DFT results

With r2SCAN+U+rVV10, we obtain for Cl5 Fe1 Na1 Tl1 (C2/c) a field gradient Vzz (Na) of -2.15 ×10²¹ V/m², a field gradient's asymmetry (Na) of 0.06, a quadrupole coupling size (Na) of 5.40 MHz, a highest NQR line (Na) of 2.70 MHz, a field gradient Vzz (Tl) of -22.4 ×10²¹ V/m² and a field gradient's asymmetry (Tl) of 0.44.

With r²SCAN, we obtain for Sc6NbIn5 (Cmmm) a field gradient Vzz (Nb) of 3.48 ×10²¹ V/m², a field gradient's asymmetry (Nb) of 0.57, a quadrupole coupling size (Nb) of 26.9 MHz and a highest NQR line (Nb) of 4.36 MHz.

Calculations on Al3 Hf1 Ni1 Rh2 Zr2 (Amm2) with r²SCAN yield a field gradient Vzz (Rh) of 17.3 ×10²¹ V/m² and a field gradient's asymmetry (Rh) of 0.03.

Calculations on Ag2 Ca5 Ga1 (I4/mcm) with r²SCAN yield a field gradient Vzz (Ag) of -5.84 ×10²¹ V/m², a field gradient's asymmetry (Ag) of 0.13, a field gradient Vzz (Ga) of 1.58 ×10²¹ V/m², a field gradient's asymmetry (Ga) of 0.00, a quadrupole coupling size (Ga) of 6.53 MHz and a highest NQR line (Ga) of 3.26 MHz.

Calculations on F9 Hg2 Rb3 Zn1 (P-3m1) with r²SCAN yield a field gradient Vzz (Zn) of 0.31 ×10²¹ V/m², a field gradient's asymmetry (Zn) of 0.00, a quadrupole coupling size (Zn) of 0.912 MHz and a highest NQR line (Zn) of 0.274 MHz.

Calculations on Sc3Zn2Ga (P4/mmm) with r²SCAN yield a field gradient Vzz (Zn) of 0.94 ×10²¹ V/m², a field gradient's asymmetry (Zn) of 0.00, a quadrupole coupling size (Zn) of 2.78 MHz, a highest NQR line (Zn) of 0.835 MHz, a field gradient Vzz (Ga) of -2.91 ×10²¹ V/m² and a field gradient's asymmetry (Ga) of 0.00.

With r²SCAN, we obtain for Sc6RuSb2 (P-62m) a field gradient Vzz (Ru) of 7.83 ×10²¹ V/m², a field gradient's asymmetry (Ru) of 0.07, a quadrupole coupling size (Ru) of 87.1 MHz, a highest NQR line (Ru) of 26.1 MHz, a field gradient Vzz (Sb) of -0.81 ×10²¹ V/m² and a field gradient's asymmetry (Sb) of 0.25.

With r²SCAN, we obtain for As1 La1 N1 Ni1 (P4/nmm) a field gradient Vzz (La) of -6.85 ×10²¹ V/m², a field gradient's asymmetry (La) of 0.00, a quadrupole coupling size (La) of 34.1 MHz, a highest NQR line (La) of 7.31 MHz, a field gradient Vzz (Ni) of 0.77 ×10²¹ V/m² and a field gradient's asymmetry (Ni) of 0.00.